DFT results

| compound | case | functional | result |
|---|---|---|---|
| free pair of neutral chromium and ruthenium atoms | most stable electronic state found | scalar-relativistic r²SCAN | E_HOMO at R = 2 Å -3.49 eV |
| an isolated pair of neutral Ba and Hf atoms | lowest electronic state found | scalar-relativistic r²SCAN | E_HOMO at R = 2.6 Å -2.61 eV |
| free pair of neutral sulfur and germanium atoms | most stable electronic state found | scalar-relativistic r²SCAN | E_HOMO at R = 0.5 Å -2.70 eV; E_HOMO at R = 0.6 Å -2.56 eV; E_HOMO at R = 0.7 Å -3.00 eV; E_HOMO at R = 0.8 Å -3.51 eV; E_HOMO at R = 0.9 Å -3.88 eV; E_HOMO at R = 1 Å -4.23 eV |
| free pair of neutral neon and zirconium atoms | most stable electronic state found | scalar-relativistic r²SCAN | E_HOMO at R = 0.2 Å -5.08 eV; E_HOMO at R = 0.25 Å -5.29 eV; E_HOMO at R = 0.3 Å -5.64 eV; E_HOMO at R = 0.35 Å -5.53 eV; E_HOMO at R = 0.4 Å -5.37 eV; E_HOMO at R = 0.45 Å -5.11 eV |
| free pair of neutral neon and tantalum atoms | most stable electronic state found | scalar-relativistic r²SCAN | E_HOMO at R = 1.2 Å -2.68 eV; E_HOMO at R = 1.3 Å -2.72 eV; E_HOMO at R = 1.4 Å -3.05 eV; E_HOMO at R = 1.5 Å -3.41 eV; E_HOMO at R = 1.6 Å -3.66 eV; E_HOMO at R = 1.8 Å -3.99 eV |
| free pair of neutral xenon and mercury atoms | most stable electronic state found | scalar-relativistic r²SCAN | E_HOMO at R = 1.5 Å -3.64 eV; E_HOMO at R = 1.6 Å -3.73 eV; E_HOMO at R = 1.8 Å -3.95 eV; E_HOMO at R = 2 Å -4.28 eV; E_HOMO at R = 2.2 Å -4.70 eV; E_HOMO at R = 2.4 Å -5.14 eV |
| free pair of neutral zirconium and molybdenum atoms | most stable electronic state found | scalar-relativistic r²SCAN | E_HOMO at R = 0.3 Å -1.29 eV; E_HOMO at R = 0.35 Å -2.91 eV; E_HOMO at R = 0.4 Å -1.28 eV; E_HOMO at R = 0.45 Å -3.10 eV; E_HOMO at R = 0.5 Å -3.26 eV; E_HOMO at R = 0.6 Å -3.32 eV |
| free pair of neutral boron and bismuth atoms | most stable electronic state found | scalar-relativistic r²SCAN | E_HOMO at R = 0.2 Å -2.74 eV; E_HOMO at R = 0.25 Å -2.89 eV; E_HOMO at R = 0.3 Å -3.52 eV; E_HOMO at R = 0.35 Å -4.16 eV; E_HOMO at R = 0.4 Å -4.36 eV; E_HOMO at R = 0.45 Å -4.56 eV |
| free pair of neutral sodium and lanthanum atoms | most stable electronic state found | scalar-relativistic r²SCAN | E_HOMO at R = 1.8 Å -3.28 eV; E_HOMO at R = 2 Å -3.23 eV; E_HOMO at R = 2.2 Å -3.19 eV; E_HOMO at R = 2.4 Å -3.13 eV; E_HOMO at R = 2.6 Å -3.08 eV; E_HOMO at R = 2.8 Å -3.04 eV |
| an isolated pair of neutral He and Cd atoms | lowest electronic state found | scalar-relativistic r²SCAN | E_HOMO at R = 1.3 Å -4.38 eV; E_HOMO at R = 1.4 Å -4.54 eV; E_HOMO at R = 1.5 Å -4.69 eV; E_HOMO at R = 1.6 Å -4.83 eV; E_HOMO at R = 1.8 Å -5.08 eV; E_HOMO at R = 2 Å -5.29 eV |
| free pair of neutral iodine and thallium atoms | most stable electronic state found | scalar-relativistic r²SCAN | E_HOMO at R = 0.9 Å -2.98 eV; E_HOMO at R = 1 Å -2.89 eV; E_HOMO at R = 1.1 Å -3.12 eV; E_HOMO at R = 1.2 Å -3.42 eV; E_HOMO at R = 1.3 Å -3.69 eV; E_HOMO at R = 1.4 Å -3.91 eV |
| free pair of neutral fluorine and lead atoms | most stable electronic state found | scalar-relativistic r²SCAN | E_HOMO at R = 0.6 Å -4.01 eV; E_HOMO at R = 0.7 Å -3.14 eV; E_HOMO at R = 0.8 Å -3.21 eV; E_HOMO at R = 0.9 Å -2.93 eV; E_HOMO at R = 1 Å -4.15 eV; E_HOMO at R = 1.1 Å -3.67 eV |
| an isolated pair of neutral Zn and Sb atoms | lowest electronic state found | scalar-relativistic r²SCAN | E_HOMO at R = 1.3 Å -5.88 eV; E_HOMO at R = 1.4 Å -5.64 eV; E_HOMO at R = 1.5 Å -5.44 eV; E_HOMO at R = 1.6 Å -5.27 eV; E_HOMO at R = 1.8 Å -4.98 eV; E_HOMO at R = 2 Å -4.74 eV |
| an isolated pair of neutral Li and Ga atoms | lowest electronic state found | scalar-relativistic r²SCAN | E_HOMO at R = 1.3 Å -4.27 eV; E_HOMO at R = 1.4 Å -4.10 eV; E_HOMO at R = 1.5 Å -3.94 eV; E_HOMO at R = 1.6 Å -3.81 eV; E_HOMO at R = 1.8 Å -3.58 eV; E_HOMO at R = 2 Å -3.41 eV |
| an isolated pair of neutral Mo and I atoms | lowest electronic state found | scalar-relativistic r²SCAN | E_HOMO at R = 0.35 Å -4.34 eV; E_HOMO at R = 0.4 Å -3.90 eV; E_HOMO at R = 0.45 Å -4.68 eV; E_HOMO at R = 0.5 Å -3.63 eV; E_HOMO at R = 0.6 Å -4.11 eV; E_HOMO at R = 0.7 Å -2.41 eV |
| free pair of neutral potassium and zinc atoms | most stable electronic state found | scalar-relativistic r²SCAN | E_HOMO at R = 0.5 Å -3.47 eV; E_HOMO at R = 0.6 Å -3.05 eV; E_HOMO at R = 0.7 Å -2.60 eV; E_HOMO at R = 0.8 Å -2.53 eV; E_HOMO at R = 0.9 Å -2.55 eV; E_HOMO at R = 1 Å -2.56 eV |
| free pair of neutral silicon and antimony atoms | most stable electronic state found | scalar-relativistic r²SCAN | E_HOMO at R = 2.2 Å -5.83 eV |
| free pair of neutral neon and lanthanum atoms | most stable electronic state found | scalar-relativistic r²SCAN | E_HOMO at R = 3 Å -2.85 eV |
| free pair of neutral cobalt and cesium atoms | most stable electronic state found | scalar-relativistic r²SCAN | E_HOMO at R = 1.3 Å -4.82 eV; E_HOMO at R = 1.4 Å -3.98 eV; E_HOMO at R = 1.5 Å -3.36 eV; E_HOMO at R = 1.6 Å -2.91 eV; E_HOMO at R = 1.8 Å -3.00 eV; E_HOMO at R = 2 Å -3.19 eV |
| free pair of neutral lithium and manganese atoms | most stable electronic state found | scalar-relativistic r²SCAN | E_HOMO at R = 0.3 Å -4.93 eV; E_HOMO at R = 0.35 Å -5.05 eV; E_HOMO at R = 0.4 Å -5.27 eV; E_HOMO at R = 0.45 Å -5.27 eV; E_HOMO at R = 0.5 Å -4.92 eV; E_HOMO at R = 0.6 Å -4.61 eV |
| free pair of neutral carbon and osmium atoms | most stable electronic state found | scalar-relativistic r²SCAN | E_HOMO at R = 0.2 Å -3.67 eV; E_HOMO at R = 0.25 Å -3.66 eV; E_HOMO at R = 0.3 Å -3.71 eV; E_HOMO at R = 0.35 Å -3.93 eV; E_HOMO at R = 0.4 Å -4.15 eV; E_HOMO at R = 0.45 Å -4.23 eV |
| free pair of neutral cobalt and tungsten atoms | most stable electronic state found | scalar-relativistic r²SCAN | E_HOMO at R = 0.7 Å -3.84 eV; E_HOMO at R = 0.8 Å -4.64 eV; E_HOMO at R = 0.9 Å -4.51 eV; E_HOMO at R = 1 Å -4.42 eV; E_HOMO at R = 1.1 Å -3.66 eV; E_HOMO at R = 1.2 Å -3.81 eV |
| free pair of neutral phosphorus and iodine atoms | most stable electronic state found | scalar-relativistic r²SCAN | E_HOMO at R = 1.2 Å -3.74 eV; E_HOMO at R = 1.3 Å -3.84 eV; E_HOMO at R = 1.4 Å -3.96 eV; E_HOMO at R = 1.5 Å -4.12 eV; E_HOMO at R = 1.6 Å -4.31 eV; E_HOMO at R = 1.8 Å -4.72 eV |
| free pair of neutral boron and argon atoms | most stable electronic state found | scalar-relativistic r²SCAN | E_HOMO at R = 2.2 Å -4.04 eV; E_HOMO at R = 2.4 Å -4.19 eV; E_HOMO at R = 2.6 Å -4.32 eV; E_HOMO at R = 2.8 Å -4.41 eV; E_HOMO at R = 3 Å -4.48 eV |
| free pair of neutral potassium and barium atoms | most stable electronic state found | scalar-relativistic r²SCAN | E_HOMO at R = 3.25 Å -2.27 eV; E_HOMO at R = 3.5 Å -2.12 eV; E_HOMO at R = 3.75 Å -2.36 eV |
| free pair of neutral neon and xenon atoms | most stable electronic state found | scalar-relativistic r²SCAN | E_HOMO at R = 3 Å -8.47 eV; E_HOMO at R = 3.25 Å -8.53 eV |
| free pair of neutral phosphorus and platinum atoms | most stable electronic state found | scalar-relativistic r²SCAN | E_HOMO at R = 0.25 Å -4.47 eV; E_HOMO at R = 0.3 Å -5.41 eV; E_HOMO at R = 0.35 Å -5.40 eV; E_HOMO at R = 0.4 Å -5.41 eV; E_HOMO at R = 0.45 Å -5.65 eV; E_HOMO at R = 0.5 Å -6.09 eV |
| free pair of neutral scandium and tin atoms | most stable electronic state found | scalar-relativistic r²SCAN | E_HOMO at R = 0.6 Å -3.76 eV; E_HOMO at R = 0.7 Å -3.21 eV; E_HOMO at R = 0.8 Å -2.26 eV; E_HOMO at R = 0.9 Å -3.67 eV; E_HOMO at R = 1 Å -3.68 eV; E_HOMO at R = 1.1 Å -3.64 eV |
| an isolated pair of neutral Ni and Se atoms | lowest electronic state found | scalar-relativistic r²SCAN | E_HOMO at R = 0.6 Å -6.28 eV; E_HOMO at R = 0.7 Å -6.08 eV; E_HOMO at R = 0.8 Å -6.52 eV; E_HOMO at R = 0.9 Å -5.88 eV; E_HOMO at R = 1 Å -5.39 eV; E_HOMO at R = 1.1 Å -4.95 eV |
| free pair of neutral silicon and copper atoms | most stable electronic state found | scalar-relativistic r²SCAN | E_HOMO at R = 1.1 Å -5.55 eV; E_HOMO at R = 1.2 Å -5.30 eV; E_HOMO at R = 1.3 Å -5.13 eV; E_HOMO at R = 1.4 Å -4.99 eV; E_HOMO at R = 1.5 Å -4.82 eV; E_HOMO at R = 1.6 Å -4.72 eV |
| free pair of neutral silver and gold atoms | most stable electronic state found | scalar-relativistic r²SCAN | E_HOMO at R = 0.9 Å -6.65 eV; E_HOMO at R = 1 Å -5.68 eV; E_HOMO at R = 1.1 Å -4.98 eV; E_HOMO at R = 1.2 Å -4.85 eV; E_HOMO at R = 1.3 Å -4.61 eV; E_HOMO at R = 1.4 Å -4.54 eV |
| free pair of neutral bromine and mercury atoms | most stable electronic state found | scalar-relativistic r²SCAN | E_HOMO at R = 0.35 Å -4.39 eV; E_HOMO at R = 0.4 Å -4.29 eV; E_HOMO at R = 0.45 Å -3.66 eV; E_HOMO at R = 0.5 Å -2.38 eV; E_HOMO at R = 0.6 Å -3.11 eV; E_HOMO at R = 0.7 Å -2.61 eV |